## water molecule taken up intact or as two OH groups by an amorphous oxide of indium, gallium and zinc in the atomic ratio 2:1:3, at a site beside a void where it rests at charge 0 as two hydroxyls, with O bonded to Zn at 2.16 Å, In at 2.19 Å, Zn at 2.29 Å, and O bonded to Zn at 2.02 Å, Zn at 2.16 Å, In at 2.16 Å, Fermi level at the conduction band minimum, against water vapour
DD-PBE0 results
remark: a learned potential made the glass; not checked against measurements, and a related check on crystals missed; without dispersion; one site in one model
formation energy (charge 0): -1.57 eV

## freestanding ZrO2 membrane with (011) faces and 8 cation layers, derived from the polar oIII polymorph (Pca2_1), polarized along c, with F⁻ adsorbates on the positive surface and fluorine substituted for oxygen on the negative, each at a coverage of 2 per 38 Å²
HSE06 on r2SCAN+rVV10 geometries results
remark: not checked against measurements; it may have no barrier to the lower form; only metastable; the k-mesh can miss a band edge
electron affinity (from the bulk band edge, polarization's positive face): 1.45 eV
electron affinity (from the bulk band edge, polarization's negative face): 1.09 eV

## gas-phase ion-pair dissociation e⁻ + CFI → CF⁺ + I⁻ + e⁻
ωB97M-V//ωB97X-D3(BJ) results
remark: not checked against measurements
thermochemical threshold energy at 0 K: 8.03 eV

## diamond cubic silicon, In–Fe defect pair (In_Si–Fe_i), charge 0, spin 3/2, about C2v symmetry, nucleus: Si with 4 Si at 2.34 to 2.41 Å and 1 Fe at 2.78 Å, 2.78 Å from the atom with the most spin, mean of 4 alike
DD-PBE0 on HSE06 geometries results
remark: the isotropic part lacks core polarization
isotropic ²⁹Si hyperfine coupling a: -5.31 MHz
axial ²⁹Si hyperfine coupling b (A∥ = a + 2b): 0.56 MHz

## bare Al(111), O atom (bonded to 2 O, and to Al of the surface) of intact adsorbed O3, coverage 0.91 per nm²
PBEsol ΔSCF on r2SCAN+rVV10 geometries results
remark: its lab check passed, but had no case like this; at best metastable, as a reacted form is lower
core-level O 1s binding energy (from the Fermi level, calibrated to one measured line): 533.50 eV

## amorphous In-Ga-O with In:Ga = 1:1, O atom (bonded to 2 In and 1 Ga; 3.38 Å from the defect) at an O vacancy holding one H (charge -1; as H on metal; the missing O was bonded to 3 In; nearest metals In at 1.6 Å, In at 2.1 Å, Ga at 3.1 Å, In at 3.5 Å and In at 3.6 Å)
HSE06 on r2SCAN geometries results
remark: such values missed their lab check; a learned potential made the glass; it may ionize in a larger cell; metals trap two of the electrons, and in HSE06 such forms are almost never as stable as charge +1
quadrupole coupling C_Q of ¹⁷O: 4.65 MHz

## the aqueous reaction HF + H6F2O4Si4 (SMILES F[Si]1(F)O[SiH2]O[SiH2]O[SiH2]O1) → SiF3(OSiH2OSiH2OSiH2OH), undissociated molecules at 1 mol/L in pure water, no explicit solvent
r2SCAN-D4/SMD//B3LYP-D4 results
remark: checked against only a few measurements; the continuum hydrates HF too weakly
Gibbs energy of reaction at 25 °C: 4.7 kJ/mol

## Ni(C2H4O7P2)(H2O)4²⁻ ion in water solution, octahedral, triplet, ligand bound by 2 phosphoryl O, protonated at alcohol O; ligand, in any protonation state: 1-hydroxyethane-1,1-diphosphonate
B3LYP-D4/C-PCM with no outer waters results
O-H bond length of the most positive H: 0.971 Å
zero-point energy: 483.8 kJ/mol
coordination number of Ni: 6